Computed values

According to DFT-PBE, Ge2STe (space group Pm, #6) has a mean atomic volume of 26.0 Å³/atom. According to DFT-r2SCAN, WMo6C7 (space group P-6m2, #187) (-1.6% biaxial strain in the (11-20) plane) has a relative change in the (11-20) interplanar spacing of 1.043 %.